Simulation summary

scalar-relativistic MP2 predicts that an isolated pair of neutral He and Rb atoms (lowest electronic state found, relative to the separate atoms) (remark: not checked against measurements) has an interaction energy at a separation of 0.7 Å of 77.06 eV, an interaction energy at a separation of 0.8 Å of 51.49 eV, an interaction energy at a separation of 0.9 Å of 36.01 eV, an interaction energy at a separation of 1 Å of 25.85 eV, an interaction energy at a separation of 1.1 Å of 18.73 eV and an interaction energy at a separation of 1.2 Å of 13.55 eV.
scalar-relativistic Hartree-Fock gives an isolated Be⁰–I⁰ atom pair (ΔE = E_pair − ΣE_atom, lowest electronic state identified) (remark: not checked against measurements; the basis may hold a barely bound electron too tightly) an interaction energy at a separation of 0.3 Å of 1744.5 eV.
scalar-relativistic ωB97M-V predicts that an isolated Si⁰–S⁰ atom pair (ΔE = E_pair − ΣE_atom, lowest electronic state identified) (remark: not checked against measurements) has an interaction energy at a separation of 0.125 Å of 11287.2 eV, an interaction energy at a separation of 0.15 Å of 8266.8 eV, an interaction energy at a separation of 0.2 Å of 4799.5 eV, an interaction energy at a separation of 0.25 Å of 3016.5 eV, an interaction energy at a separation of 0.3 Å of 2032.6 eV and an interaction energy at a separation of 0.35 Å of 1457.9 eV.
scalar-relativistic ωB97M-V predicts that an isolated Ti⁰–As⁰ atom pair (ΔE = E_pair − ΣE_atom, lowest electronic state identified) (remark: not checked against measurements) has an interaction energy at a separation of 2 Å of -1.128 eV.
scalar-relativistic MP2 predicts that an isolated Sc⁰–Cs⁰ atom pair (ΔE = E_pair − ΣE_atom, lowest electronic state identified) (remark: not checked against measurements) has an interaction energy at a separation of 0.9 Å of 280.1 eV, an interaction energy at a separation of 1 Å of 192.3 eV, an interaction energy at a separation of 1.1 Å of 130.9 eV, an interaction energy at a separation of 1.2 Å of 90.09 eV, an interaction energy at a separation of 1.3 Å of 63.92 eV and an interaction energy at a separation of 1.4 Å of 45.59 eV.
scalar-relativistic MP2 gives an isolated Ge⁰–Ba⁰ atom pair (ΔE = E_pair − ΣE_atom, lowest electronic state identified) (remark: not checked against measurements) an interaction energy at a separation of 0.4 Å of 4926.2 eV, an interaction energy at a separation of 0.45 Å of 3462.3 eV, an interaction energy at a separation of 0.5 Å of 2514.4 eV, an interaction energy at a separation of 0.6 Å of 1425.4 eV, an interaction energy at a separation of 0.7 Å of 853.2 eV and an interaction energy at a separation of 0.8 Å of 515.7 eV.
scalar-relativistic Hartree-Fock predicts that an isolated pair of neutral Ba and Lu atoms (lowest electronic state found, relative to the separate atoms) (remark: not checked against measurements) has an interaction energy at a separation of 0.9 Å of 480.2 eV, an interaction energy at a separation of 1 Å of 312.6 eV, an interaction energy at a separation of 1.1 Å of 207.8 eV, an interaction energy at a separation of 1.2 Å of 141.0 eV, an interaction energy at a separation of 1.3 Å of 96.60 eV and an interaction energy at a separation of 1.4 Å of 67.24 eV.
scalar-relativistic PBE0 gives an isolated pair of neutral S and Ni atoms (lowest electronic state found, relative to the separate atoms) (remark: not checked against measurements) an interaction energy at a separation of 0.5 Å of 856.0 eV, an interaction energy at a separation of 0.6 Å of 491.5 eV, an interaction energy at a separation of 0.7 Å of 272.8 eV, an interaction energy at a separation of 0.8 Å of 152.4 eV, an interaction energy at a separation of 0.9 Å of 88.58 eV and an interaction energy at a separation of 1 Å of 53.37 eV.
scalar-relativistic MP2 gives an isolated Nb⁰–Hf⁰ atom pair (ΔE = E_pair − ΣE_atom, lowest electronic state identified) (remark: not checked against measurements; lacks spin-orbit coupling, which matters here; far from CCSD(T), as second order isn't enough) an interaction energy at a separation of 1.4 Å of 25.55 eV, an interaction energy at a separation of 1.5 Å of 12.99 eV and an interaction energy at a separation of 1.6 Å of 5.241 eV.
scalar-relativistic Hartree-Fock predicts that an isolated V⁰–Ga⁰ atom pair (ΔE = E_pair − ΣE_atom, lowest electronic state identified) (remark: not checked against measurements) has an interaction energy at a separation of 0.6 Å of 643.5 eV, an interaction energy at a separation of 0.7 Å of 377.7 eV, an interaction energy at a separation of 0.8 Å of 237.3 eV, an interaction energy at a separation of 0.9 Å of 154.2 eV, an interaction energy at a separation of 1 Å of 100.8 eV and an interaction energy at a separation of 1.1 Å of 65.65 eV.
scalar-relativistic r2SCAN predicts that an isolated Y⁰–W⁰ atom pair (ΔE = E_pair − ΣE_atom, lowest electronic state identified) (remark: not checked against measurements; lacks spin-orbit coupling, which matters here) has an interaction energy at a separation of 1.1 Å of 138.2 eV, an interaction energy at a separation of 1.2 Å of 86.58 eV, an interaction energy at a separation of 1.3 Å of 53.97 eV, an interaction energy at a separation of 1.4 Å of 32.87 eV, an interaction energy at a separation of 1.5 Å of 19.42 eV and an interaction energy at a separation of 1.6 Å of 10.97 eV.
scalar-relativistic MP2 predicts that an isolated Ru⁰–Ba⁰ atom pair (ΔE = E_pair − ΣE_atom, lowest electronic state identified) (remark: not checked against measurements; far from CCSD(T), as second order isn't enough) has an interaction energy at a separation of 1.6 Å of 10.46 eV, an interaction energy at a separation of 1.8 Å of -0.143 eV, an interaction energy at a separation of 2 Å of -3.798 eV and an interaction energy at a separation of 2.2 Å of -4.204 eV.
scalar-relativistic PBE0 predicts that an isolated Si⁰–W⁰ atom pair (ΔE = E_pair − ΣE_atom, lowest electronic state identified) (remark: not checked against measurements) has an interaction energy at a separation of 0.6 Å of 802.5 eV, an interaction energy at a separation of 0.7 Å of 472.1 eV and an interaction energy at a separation of 0.8 Å of 293.1 eV.
scalar-relativistic ωB97M-V gives an isolated Li⁰–Hf⁰ atom pair (ΔE = E_pair − ΣE_atom, lowest electronic state identified) (remark: not checked against measurements) an interaction energy at a separation of 0.125 Å of 9118.0 eV, an interaction energy at a separation of 0.15 Å of 6518.7 eV, an interaction energy at a separation of 0.2 Å of 3609.2 eV, an interaction energy at a separation of 0.25 Å of 2181.0 eV, an interaction energy at a separation of 0.3 Å of 1416.6 eV and an interaction energy at a separation of 0.35 Å of 966.9 eV.
scalar-relativistic CCSD(T) gives an isolated Cl⁰–Ba⁰ atom pair (ΔE = E_pair − ΣE_atom, lowest electronic state identified) (remark: not checked against measurements) an interaction energy at a separation of 0.9 Å of 259.2 eV, an interaction energy at a separation of 1 Å of 179.2 eV, an interaction energy at a separation of 1.1 Å of 124.3 eV, an interaction energy at a separation of 1.2 Å of 85.08 eV, an interaction energy at a separation of 1.3 Å of 58.07 eV and an interaction energy at a separation of 1.4 Å of 39.61 eV.
scalar-relativistic LDA gives an isolated Na⁰–Cd⁰ atom pair (ΔE = E_pair − ΣE_atom, lowest electronic state identified) (remark: not checked against measurements) an interaction energy at a separation of 0.5 Å of 1027.7 eV, an interaction energy at a separation of 0.6 Å of 581.6 eV, an interaction energy at a separation of 0.7 Å of 350.0 eV, an interaction energy at a separation of 0.8 Å of 221.7 eV, an interaction energy at a separation of 0.9 Å of 144.5 eV and an interaction energy at a separation of 1 Å of 93.95 eV.
scalar-relativistic LDA predicts that an isolated Si⁰–Ti⁰ atom pair (ΔE = E_pair − ΣE_atom, lowest electronic state identified) (remark: not checked against measurements) has an interaction energy at a separation of 1.6 Å of 1.334 eV, an interaction energy at a separation of 1.8 Å of -1.888 eV and an interaction energy at a separation of 2 Å of -3.116 eV.
scalar-relativistic PBE0 gives an isolated Si⁰–Ga⁰ atom pair (ΔE = E_pair − ΣE_atom, lowest electronic state identified) (remark: not checked against measurements) an interaction energy at a separation of 0.5 Å of 852.5 eV, an interaction energy at a separation of 0.6 Å of 496.4 eV, an interaction energy at a separation of 0.7 Å of 283.6 eV, an interaction energy at a separation of 0.8 Å of 165.7 eV, an interaction energy at a separation of 0.9 Å of 101.4 eV and an interaction energy at a separation of 1 Å of 64.92 eV.
scalar-relativistic Hartree-Fock predicts that an isolated Zr⁰–Hg⁰ atom pair (ΔE = E_pair − ΣE_atom, lowest electronic state identified) (remark: not checked against measurements) has an interaction energy at a separation of 0.8 Å of 711.6 eV, an interaction energy at a separation of 0.9 Å of 433.7 eV, an interaction energy at a separation of 1 Å of 271.1 eV, an interaction energy at a separation of 1.1 Å of 174.0 eV, an interaction energy at a separation of 1.2 Å of 114.3 eV and an interaction energy at a separation of 1.3 Å of 76.59 eV.
scalar-relativistic CCSD(T) predicts that an isolated pair of neutral He and Li atoms (lowest electronic state found, relative to the separate atoms) (remark: not checked against measurements) has an interaction energy at a separation of 1.2 Å of 1.421 eV, an interaction energy at a separation of 1.3 Å of 0.973 eV, an interaction energy at a separation of 1.4 Å of 0.701 eV, an interaction energy at a separation of 1.5 Å of 0.536 eV, an interaction energy at a separation of 1.6 Å of 0.433 eV and an interaction energy at a separation of 1.8 Å of 0.319 eV.
scalar-relativistic PBE0 predicts that an isolated Li⁰–Mo⁰ atom pair (ΔE = E_pair − ΣE_atom, lowest electronic state identified) (remark: not checked against measurements) has an interaction energy at a separation of 0.1 Å of 8637.6 eV, an interaction energy at a separation of 0.125 Å of 5962.9 eV, an interaction energy at a separation of 0.15 Å of 4313.5 eV, an interaction energy at a separation of 0.2 Å of 2514.7 eV, an interaction energy at a separation of 0.25 Å of 1632.2 eV and an interaction energy at a separation of 0.3 Å of 1124.1 eV.
scalar-relativistic CCSD(T) gives an isolated O⁰–Y⁰ atom pair (ΔE = E_pair − ΣE_atom, lowest electronic state identified) (remark: not checked against measurements) an interaction energy at a separation of 0.7 Å of 221.3 eV, an interaction energy at a separation of 0.8 Å of 126.1 eV, an interaction energy at a separation of 0.9 Å of 70.70 eV, an interaction energy at a separation of 1 Å of 38.95 eV, an interaction energy at a separation of 1.1 Å of 20.46 eV and an interaction energy at a separation of 1.2 Å of 9.354 eV.
scalar-relativistic PBE0 predicts that an isolated pair of neutral Li and Xe atoms (lowest electronic state found, relative to the separate atoms) (remark: not checked against measurements) has an interaction energy at a separation of 0.35 Å of 950.3 eV, an interaction energy at a separation of 0.4 Å of 689.6 eV, an interaction energy at a separation of 0.45 Å of 517.3 eV, an interaction energy at a separation of 0.5 Å of 396.5 eV, an interaction energy at a separation of 0.6 Å of 240.5 eV and an interaction energy at a separation of 0.7 Å of 150.3 eV.
scalar-relativistic PBE0 predicts that an isolated Ne⁰–Cu⁰ atom pair (ΔE = E_pair − ΣE_atom, lowest electronic state identified) (remark: not checked against measurements) has an interaction energy at a separation of 1.6 Å of 2.432 eV, an interaction energy at a separation of 1.8 Å of 1.136 eV, an interaction energy at a separation of 2 Å of 0.587 eV, an interaction energy at a separation of 2.2 Å of 0.321 eV, an interaction energy at a separation of 2.4 Å of 0.179 eV and an interaction energy at a separation of 2.6 Å of 0.099 eV.
scalar-relativistic CCSD(T) gives an isolated B⁰–Bi⁰ atom pair (ΔE = E_pair − ΣE_atom, lowest electronic state identified) (remark: not checked against measurements) an interaction energy at a separation of 0.3 Å of 2731.0 eV, an interaction energy at a separation of 0.35 Å of 1861.6 eV, an interaction energy at a separation of 0.4 Å of 1312.7 eV, an interaction energy at a separation of 0.45 Å of 955.2 eV, an interaction energy at a separation of 0.5 Å of 711.0 eV and an interaction energy at a separation of 0.6 Å of 408.1 eV.
scalar-relativistic MP2 predicts that an isolated P⁰–Ti⁰ atom pair (ΔE = E_pair − ΣE_atom, lowest electronic state identified) (remark: not checked against measurements) has an interaction energy at a separation of 0.15 Å of 11368.5 eV, an interaction energy at a separation of 0.2 Å of 6511.2 eV, an interaction energy at a separation of 0.25 Å of 4146.7 eV, an interaction energy at a separation of 0.3 Å of 2822.1 eV, an interaction energy at a separation of 0.35 Å of 1925.4 eV and an interaction energy at a separation of 0.4 Å of 1352.3 eV.
scalar-relativistic MP2 gives an isolated Nb⁰–I⁰ atom pair (ΔE = E_pair − ΣE_atom, lowest electronic state identified) (remark: not checked against measurements) an interaction energy at a separation of 1.4 Å of 55.57 eV, an interaction energy at a separation of 1.5 Å of 36.56 eV, an interaction energy at a separation of 1.6 Å of 23.36 eV, an interaction energy at a separation of 1.8 Å of 8.271 eV, an interaction energy at a separation of 2 Å of 1.342 eV and an interaction energy at a separation of 2.2 Å of -1.924 eV.
scalar-relativistic ωB97M-V predicts that an isolated Be⁰–Bi⁰ atom pair (ΔE = E_pair − ΣE_atom, lowest electronic state identified) (remark: not checked against measurements) has an interaction energy at a separation of 0.45 Å of 780.3 eV, an interaction energy at a separation of 0.5 Å of 584.3 eV, an interaction energy at a separation of 0.6 Å of 345.2 eV and an interaction energy at a separation of 0.7 Å of 208.5 eV.
scalar-relativistic PBE0 predicts that an isolated pair of neutral N and Lu atoms (lowest electronic state found, relative to the separate atoms) (remark: not checked against measurements) has an interaction energy at a separation of 0.5 Å of 741.1 eV, an interaction energy at a separation of 0.6 Å of 408.3 eV, an interaction energy at a separation of 0.7 Å of 229.4 eV, an interaction energy at a separation of 0.8 Å of 128.7 eV, an interaction energy at a separation of 0.9 Å of 72.26 eV and an interaction energy at a separation of 1 Å of 40.50 eV.
scalar-relativistic r2SCAN predicts that an isolated Cl⁰–Zn⁰ atom pair (ΔE = E_pair − ΣE_atom, lowest electronic state identified) (remark: not checked against measurements) has an interaction energy at a separation of 1.1 Å of 44.90 eV, an interaction energy at a separation of 1.2 Å of 28.40 eV, an interaction energy at a separation of 1.3 Å of 17.31 eV, an interaction energy at a separation of 1.4 Å of 9.897 eV, an interaction energy at a separation of 1.5 Å of 5.026 eV and an interaction energy at a separation of 1.6 Å of 1.886 eV.
scalar-relativistic PBE0 gives an isolated pair of neutral S and V atoms (lowest electronic state found, relative to the separate atoms) (remark: not checked against measurements) an interaction energy at a separation of 1.8 Å of -3.380 eV.
scalar-relativistic LDA gives an isolated pair of neutral In and Ta atoms (lowest electronic state found, relative to the separate atoms) (remark: not checked against measurements) an interaction energy at a separation of 0.4 Å of 7942.1 eV, an interaction energy at a separation of 0.45 Å of 5470.1 eV, an interaction energy at a separation of 0.5 Å of 3871.3 eV, an interaction energy at a separation of 0.6 Å of 2093.4 eV, an interaction energy at a separation of 0.7 Å of 1195.8 eV and an interaction energy at a separation of 0.8 Å of 699.4 eV.